1. amorphous multicomponent oxide with In, Ga and Zn cations in a mole ratio of 1:3:6, Zn atom (bonded to 3 O and 1 H; to 4 O without the defect; 1.66 Å from the defect) at an O vacancy holding one H (charge -1; as H on metal; the missing O was bonded to 1 In, 1 Ga and 2 Zn; nearest metals Zn at 1.9 Å, Zn at 2.0 Å, Ga at 2.0 Å, In at 2.2 Å and Zn at 2.8 Å): r2SCAN (remark: such values missed their lab check; a learned potential made the glass; it may ionize in a larger cell; metals trap two of the electrons, and in HSE06 such forms are almost never as stable as charge +1) quadrupole coupling C_Q of ⁶⁷Zn -23.6 MHz, field-gradient asymmetry η 0.32